First-principles data

* ordered RhZn2Ge0.5Si0.5 (space group P-6m2): r2SCAN bulk elastic modulus 145 GPa